First-principles data

At the r2SCAN level, Ga3 Ge2 Rh1 Sc2 Y1 [Amm2, #38] shows a second-order elastic constant C44 of 56.1 GPa, a second-order elastic constant C55 of 90.0 GPa and a second-order elastic constant C66 of 87.7 GPa.
According to r2SCAN, Ca1 F5 Zn1 [C2/c, #15] has a resistivity–mean free path product along the worst axis of 115 ×10⁻¹⁶ Ω m² and a current spin polarisation P of -100 %.
According to HSE06, Ac2 Br2 Mg1 N2 [I4/mmm, #139] has a calculated minimum direct energy gap of 2.13 eV, a calculated E_gap with SO coupling of 1.58 eV and a calculated smallest same-k valence-to-conduction gap with SOC of 2.09 eV.
At the r2SCAN level, Ti1 V1 W6 [P4/mmm, #123] shows a resistivity–mean free path product along the worst axis of 8.74 ×10⁻¹⁶ Ω m².
According to r²SCAN+rVV10, Cl8 Cs5 K3 [R-3m, #166] has a calculated band gap of 5.33 eV.
According to r²SCAN+U, Cr1 Ga1 Mn2 O6 [P1, #1] has a cell volume per atom of 10.0 Å³/atom.
According to r²SCAN+rVV10 shifted to the HSE06 gap, CsEuAsS3 [P21/c] has a long-wavelength refractive index of 2.25, an optical permittivity ε_opt of 5.05, a refractive index at a wavelength of 589 nm of 2.68, an optical anisotropy Δn in the long-wavelength limit of 0.057, a 589 nm birefringence of 0.411 and a direct absorption edge (α = 1 μm⁻¹) of 2.10 eV.
At the r2SCAN level, Al3 Ga3 Ta2 [P-4m2, #115] shows a shear modulus of elasticity of 108 GPa, an E of 259 GPa, a Poisson's ratio (μ) of 0.20, a calculated density of 8.69 g/cm³, a bulk modulus B of 145 GPa and an A^U of 0.23.
At the r2SCAN level, RbK2CmV2O8 [P-3m1, #164] shows an E(VB) − E(VB−1) in the spin channel of the valence-band maximum of 0.05 eV.
At the r²SCAN+U level, Fe8 O9 [P-1, #2] shows a Bader volume averaged over Fe sites of 8.9 Å3 and a Bader volume averaged over O sites of 12.0 Å3.
According to r²SCAN+U, F3 Ga1 V1 [Pm-3m, #221] has a bulk-to-shear modulus ratio of 3.42, a speed of sound (longitudinal) of 5.16 km s⁻¹, a v_t of 2.37 km s⁻¹, an average sound velocity of 2.67 km s⁻¹, a T_Debye of 329 K and a minimum lattice thermal conductivity of 0.94 W/(m·K).
At the r2SCAN level, Mn2Pd4Au3 [C2/m] shows a resistivity–mean free path product along the worst axis of 29.8 ×10⁻¹⁶ Ω m².
According to r2SCAN, N6 Sr7 Zr1 [Pbcn, #60] has an average QTAIM charge of Sr of 1.38 e, an average QTAIM charge of Zr of 2.07 e and an average QTAIM charge of N of -1.96 e.
At the HSE06 level, Bi1 O2 Pa1 Sr1 [I4mm, #107] shows a calculated band gap of 0.46 eV.
At the r2SCAN level, Na2CeMnS4 [Imma] shows an E(VB) − E(VB−1) in the spin channel of the valence-band maximum of 0.00 eV.
At the r2SCAN level, La2 Ru2 Zn3 [C2/m, #12] shows a first-neighbor distance r(Ru–Zn) of 2.53 angstrom, a first-neighbor distance r(La–Ru) of 2.65 angstrom and a closest Zn–Zn contact distance of 2.65 angstrom.